First-principles data

AlB2-type ScB2 (P6/mmm, hexagonal) by r2SCAN meta-GGA => electronic density of states near the Fermi level (within about 0.2 eV) 0.281 states/eV per atom, average Fermi velocity 6.308 10⁵ m/s, Drude plasma energy ħω_p averaged over directions 5.589 eV, unscreened plasma energy in the basal plane 5.713 eV, intraband plasma frequency ωp (E ∥ c) 5.333 eV, ρ × λ (directional average) 10.52 10⁻¹⁶ Ω m²
C15 ZrMo2 (Fd-3m), at 2.5 GPa by vdW-DF-C09 => electronic density of states near the Fermi level (within about 0.2 eV) 0.545 states/eV per atom
B2 ScAg (Pm-3m) by GGA-PBEsol => electronic density of states near the Fermi level (within about 0.2 eV) 0.822 states/eV per atom, average Fermi velocity 4.494 10⁵ m/s, Drude plasma energy ħω_p averaged over directions 5.032 eV, ρ × λ (directional average) 10.19 10⁻¹⁶ Ω m²
L12 SnPt3 (Pm-3m, cubic), under 3 GPa pressure by GGA-PBEsol => electronic density of states near the Fermi level (within about 0.2 eV) 0.303 states/eV per atom, average Fermi velocity 3.129 10⁵ m/s, polycrystalline shear modulus in the Voigt-Reuss-Hill approximation 73.65 GPa, VRH Young's modulus 201.0 GPa, single-crystal elastic constant C11 326.4 GPa, single-crystal elastic constant C12 207.6 GPa
TiN, [111] axis strained by +2%, remaining dimensions unchanged by GGA-PBEsol => electronic density of states near the Fermi level (within about 0.2 eV) 0.415 states/eV per atom, average Fermi velocity 7.115 10⁵ m/s, Drude plasma energy ħω_p averaged over directions 7.758 eV, unscreened plasma energy in the basal plane 7.835 eV, intraband plasma frequency ωp (E ∥ c) 7.603 eV, ρ × λ (directional average) 6.049 10⁻¹⁶ Ω m²; vs expt.: unstrained TiN (Fm-3m): plasma energy = 7 eV
NbWCSi (P3m1, trigonal) by GGA-PBEsol => electronic density of states near the Fermi level (within about 0.2 eV) 0.659 states/eV per atom, average Fermi velocity 2.970 10⁵ m/s, polycrystalline shear modulus in the Voigt-Reuss-Hill approximation 97.73 GPa, VRH Young's modulus 259.8 GPa, single-crystal elastic constant C11 321.2 GPa, single-crystal elastic constant C12 223.8 GPa
CuIn (P4/nmm, tetragonal), using the TiCu cell parameters by GGA-PBEsol => electronic density of states near the Fermi level (within about 0.2 eV) 0.288 states/eV per atom, average Fermi velocity 9.831 10⁵ m/s, Drude plasma energy ħω_p averaged over directions 8.149 eV, unscreened plasma energy in the basal plane 8.715 eV, intraband plasma frequency ωp (E ∥ c) 6.880 eV, ρ × λ (directional average) 8.715 10⁻¹⁶ Ω m²
WC-type NbN (P-6m2, hexagonal) by optB88-vdW => electronic density of states near the Fermi level (within about 0.2 eV) 0.121 states/eV per atom
B2 AlCo (Pm-3m, cubic), uniaxially strained by -1% along [001] by optB88-vdW => electronic density of states near the Fermi level (within about 0.2 eV) 0.412 states/eV per atom, E_strain 0.887 meV atom⁻¹, σ_uniaxial (tensile > 0) -2.467 GPa
NbTaN2 (P4/mmm, tetragonal) by DFT-LDA => electronic density of states near the Fermi level (within about 0.2 eV) 0.466 states/eV per atom
TiCu2Pt (Fm-3m) by DFT-LDA => electronic density of states near the Fermi level (within about 0.2 eV) 1.107 states/eV per atom, average Fermi velocity 2.900 10⁵ m/s
Al2PtLi (Fm-3m, cubic), using the LiPtGa2 cell parameters by GGA-PBEsol => electronic density of states near the Fermi level (within about 0.2 eV) 0.243 states/eV per atom, average Fermi velocity 9.995 10⁵ m/s
δ-TiH2 (Fm-3m, cubic), (001) biaxial strain, ε = +2% by r2SCAN meta-GGA => electronic density of states near the Fermi level (within about 0.2 eV) 0.377 states/eV per atom, Drude plasma energy ħω_p averaged over directions 3.186 eV, unscreened plasma energy in the basal plane 3.136 eV, intraband plasma frequency ωp (E ∥ c) 3.283 eV, ρ × λ (directional average) 15.38 10⁻¹⁶ Ω m², ab-plane ρ × λ 15.94 10⁻¹⁶ Ω m²
SnHgLu (F-43m, cubic) by GGA-PBEsol => electronic density of states near the Fermi level (within about 0.2 eV) 0.604 states/eV per atom, average Fermi velocity 6.086 10⁵ m/s, polycrystalline shear modulus in the Voigt-Reuss-Hill approximation 2.14 GPa, VRH Young's modulus 6.35 GPa, single-crystal elastic constant C11 68.91 GPa, single-crystal elastic constant C12 61.74 GPa
MoTa3 (P4/mmm, tetragonal) by GGA-PBEsol => electronic density of states near the Fermi level (within about 0.2 eV) 1.102 states/eV per atom, average Fermi velocity 5.482 10⁵ m/s, polycrystalline shear modulus in the Voigt-Reuss-Hill approximation 59.86 GPa, VRH Young's modulus 164.9 GPa, single-crystal elastic constant C11 300.6 GPa, single-crystal elastic constant C12 193.1 GPa
D022 Al3Ti, uniaxially strained by +1% along [110] by PW91 => electronic density of states near the Fermi level (within about 0.2 eV) 0.455 states/eV per atom, average Fermi velocity 4.457 10⁵ m/s
Ba2N (R-3m, rhombohedral) by revPBE => electronic density of states near the Fermi level (within about 0.2 eV) 0.514 states/eV per atom, average Fermi velocity 3.212 10⁵ m/s
AlB2-type NbB2 (P6/mmm) by r2SCAN+D3(BJ) => electronic density of states near the Fermi level (within about 0.2 eV) 0.317 states/eV per atom, average Fermi velocity 8.709 10⁵ m/s
Rb (Im-3m, cubic), (001) biaxial strain, ε = -1.6% by WC => electronic density of states near the Fermi level (within about 0.2 eV) 0.891 states/eV per atom, average Fermi velocity 7.334 10⁵ m/s
CuAgIrRh (P3m1, trigonal) by optB88-vdW => electronic density of states near the Fermi level (within about 0.2 eV) 0.981 states/eV per atom, average Fermi velocity 3.657 10⁵ m/s
beta-brass (CuZn) (Pm-3m) by GGA-PBE => electronic density of states near the Fermi level (within about 0.2 eV) 0.244 states/eV per atom, average Fermi velocity 12.91 10⁵ m/s, Drude plasma energy ħω_p averaged over directions 9.763 eV, ρ × λ (directional average) 7.029 10⁻¹⁶ Ω m²
fluorite-type LuH2 (Fm-3m, cubic), (001) biaxial strain, ε = +0.75% by r2SCAN meta-GGA => electronic density of states near the Fermi level (within about 0.2 eV) 0.182 states/eV per atom, average Fermi velocity 7.666 10⁵ m/s, Drude plasma energy ħω_p averaged over directions 5.245 eV, unscreened plasma energy in the basal plane 5.252 eV, intraband plasma frequency ωp (E ∥ c) 5.233 eV, ρ × λ (directional average) 13.99 10⁻¹⁶ Ω m²
MoW2 (P-3m1, trigonal) by GGA-PBE => electronic density of states near the Fermi level (within about 0.2 eV) 0.503 states/eV per atom, average Fermi velocity 7.685 10⁵ m/s, Drude plasma energy ħω_p averaged over directions 7.746 eV, unscreened plasma energy in the basal plane 7.686 eV, intraband plasma frequency ωp (E ∥ c) 7.864 eV, ρ × λ (directional average) 7.577 10⁻¹⁶ Ω m²
Cu3Pt2 (P-3m1, trigonal) by WC (remark: doubtful) => electronic density of states near the Fermi level (within about 0.2 eV) 0.696 states/eV per atom